Computed values

Crystal; Space group; Theory; Result
HfNiAg; I4mm; vdW-DF-C09; average volume per atom 15.9 Å^3/atom
MgYIr2Ga2; P-3m1; HSE12s; minimum optical phonon frequency ω_min at the Γ point (imaginary modes negative) 80.28 cm-1